{"compound": "Ge dangling bond (back-bonds to two Ge and one Si) near the interface of SiO2 on strain-relaxed Si0.25Ge0.75(001)", "system": "0.5 Å into the Si0.25Ge0.75 from interface 2, total charge +1, reaction: Ge-H + H in a bond of the channel → bare Ge + H2", "method": "r²SCAN + transition-state theory with a kT/h prefactor", "remark": "one path at one site in one model; the same calculation in HSE06 missed its lab check", "log10(k_reverse [s⁻¹]) at 125 °C, incl. ZPE": 2.6, "log10(k_reverse [s⁻¹]) at 400 °C, incl. ZPE": 7.0}